DFT results

LDA gives the (110) facet of orthorhombic SnHfS₄ (space group Imma) (7.8 Å thick layer) (remark: doubtful: it includes the strain energy of another functional's geometry) a surface formation energy of 0.59 J/m^2.